Calculated properties

Task: estimate the DFT-r2SCAN result for MnAu6In (space group C2/m).
Answer: nearest neighbours (Au–Au) 2.85 Å, nearest neighbours (Mn–Au) 2.88 Å and nearest neighbours (Au–In) 2.91 Å

Q: What does r²SCAN+U give for F6 Fe1 Fr2 Rb1 (space group Fm$\bar{3}$m)?
A: The nearest neighbours (Fe–F) is 1.95 Å, the nearest neighbours (Rb–F) is 2.70 Å and the nearest neighbours (Fr–F) is 3.31 Å.

Q: What does DFT-r2SCAN give for Ni1 O1 Pd1 (space group P4/mmm)?
A: The nearest neighbours (Ni–O) is 2.01 Å and the nearest neighbours (Pd–O) is 2.15 Å.

Task: estimate the DFT-r2SCAN result for La2GaSn2 (space group C2/m).
Answer: nearest neighbours (Ga–Sn) 2.72 Å and nearest neighbours (La–Ga) 3.09 Å

Task: estimate the r²SCAN+rVV10 result for K2SnAsO (space group P21/m).
Answer: nearest neighbours (Sn–O) 2.00 Å, nearest neighbours (K–O) 2.56 Å and nearest neighbours (Sn–As) 2.74 Å

Q: What does DFT-r2SCAN give for LaInF6 (space group Fm-3m)?
A: The nearest neighbours (In–F) is 2.08 Å and the nearest neighbours (La–F) is 2.33 Å.

Q: What does DFT-r2SCAN give for Ir5 Sc2 Si2 Zn1 (space group P4/mbm)?
A: The nearest neighbours (Ir–Si) is 2.37 Å, the nearest neighbours (Sc–Si) is 2.64 Å and the nearest neighbours (Ir–Zn) is 2.66 Å.

Task: estimate the DFT-r2SCAN result for Cs1 F5 Mg1 Tl2 (space group Immm).
Answer: nearest neighbours (Mg–F) 1.99 Å, nearest neighbours (Tl–F) 2.74 Å and nearest neighbours (Cs–F) 3.11 Å

Q: What does DFT-r2SCAN give for Al3 Au2 Pt1 Zr3 (space group P$\bar{6}$2m)?
A: The nearest neighbours (Au–Al) is 2.62 Å, the nearest neighbours (Pt–Al) is 2.64 Å and the nearest neighbours (Zr–Pt) is 2.79 Å.

Q: What does r²SCAN+rVV10 give for SnGeSe2 (space group R3m)?
A: The nearest neighbours (Ge–Se) is 2.61 Å and the nearest neighbours (Sn–Se) is 2.76 Å.

Task: estimate the DFT-r2SCAN result for Ag1 Zr3 (space group Pm$\bar{3}$n).
Answer: nearest neighbours (Zr–Zr) 2.77 Å and nearest neighbours (Zr–Ag) 3.10 Å

Q: What does r²SCAN+rVV10 give for C$_{3}$H$_{16}$Cd$_{2}$N$_{2}$O$_{14}$S$_{3}$ (space group P$\bar{1}$)?
A: The nearest neighbours (H–O) is 0.97 Å, the nearest neighbours (N–H) is 1.02 Å, the nearest neighbours (H–C) is 1.09 Å, the nearest neighbours (S–O) is 1.47 Å and the nearest neighbours (Cd–O) is 2.22 Å.

Task: estimate the DFT-r2SCAN result for La2 Sn1 Zn1 (space group Fm$\bar{3}$m).
Answer: nearest neighbours (La–Sn) 3.35 Å and nearest neighbours (La–Zn) 3.35 Å

Q: What does DFT-r2SCAN give for garnet-type Li$_{3}$Nd$_{3}$W$_{2}$O$_{12}$?
A: The nearest neighbours (Li–O) is 1.91 Å, the nearest neighbours (W–O) is 1.93 Å and the nearest neighbours (Nd–O) is 2.43 Å.

Q: What does r²SCAN+rVV10 give for Bi3 Ca1 Pd4 Sr2 (space group P$\bar{4}$m2)?
A: The nearest neighbours (Pd–Bi) is 2.67 Å, the nearest neighbours (Ca–Pd) is 2.84 Å and the nearest neighbours (Sr–Pd) is 3.47 Å.

Task: estimate the DFT-r2SCAN result for LaSc4Cu5 (space group P4/mmm).
Answer: nearest neighbours (Sc–Cu) 2.73 Å and nearest neighbours (La–Cu) 3.18 Å